First-principles data

With r²SCAN, we obtain for ScZrIn$_2$ in Cmmm a mean Bader basin volume (Sc) of 13.6 Å³, a mean Bader basin volume (Zr) of 19.1 Å³ and a mean Bader basin volume (In) of 27.9 Å³.
Calculations on YIrP in I4$_1$md with r²SCAN (remark: metallic, and in good metals electrons carry most of the heat) yield a bulk over shear modulus of 3.10, a longitudinal sound speed of 4.92 km/s, a transverse sound speed of 2.34 km/s, a mean sound speed of 2.63 km/s, a Debye temperature of 295 K and a minimum lattice thermal conductivity of 0.76 W/(m K).
With r²SCAN, we obtain for La$_3$RuPd$_2$ in P4/mmm a volume of 23.9 Å³ per atom.
With r²SCAN, we obtain for ZrPt$_6$Cu$_5$ in Cmmm a colour CIELAB (L*) of 79, a colour CIELAB (a*) of 1, a colour CIELAB (b*) of -1 and a colour CIELAB (C*) of 2.
Calculations on Cu$_2$ZnSi in R$\bar{3}$m with r²SCAN yield an elastic constant (C11) of 171 GPa, an elastic constant (C12) of 125 GPa, an elastic constant (C13) of 81.7 GPa, an elastic constant (C33) of 291 GPa, an elastic constant (C44) of 48.4 GPa and an elastic constant (C14) of 1.0 GPa.
With r²SCAN, we obtain for Y$_2$RuIn$_3$ in P6$_3$/mmc an absorption of a small sphere in water (400 to 700 nm) of 14 μm²/μm³ and an absorption of a small sphere in water (700 to 1350 nm) of 4.7 μm²/μm³.
Calculations on Cu$_2$TiF$_8$ in C2/m with r2SCAN shifted to the HSE06 gap yield a refractive index at long wavelengths of 1.62, an electronic permittivity of 2.61, a refractive index at 589 nm of 1.64, a birefringence at long wavelengths of 0.034, a birefringence at 589 nm of 0.025 and a Abbe number of 36.
With r²SCAN, we obtain for V$_6$Ga$_2$P in P$\bar{6}$2m a mean Bader basin volume (V) of 11.9 Å³, a mean Bader basin volume (Ga) of 18.3 Å³ and a mean Bader basin volume (P) of 16.4 Å³.